Simulation summary

compound & symmetry & theory & remark & energy of mixing from LaAuZn2In and LaAuZn2Ga in the I-4m2 structure [meV/atom] \\
\hline
orthorhombic La$_{2}$Au$_{2}$Zn$_{4}$InGa & C222 & AM05 & doubtful: the cell and its end members may not have kept one structure & 0.535 \\